crystal	system	theory	remark	mixing enthalpy ΔH_mix with respect to Sb₂Se₃ and Bi₂Se₃ in the same 2D structure [meV atom⁻¹]
BiSb₅Se₉	2D slab	HSE06	doubtful: it includes the strain energy of another functional's geometry	-1.086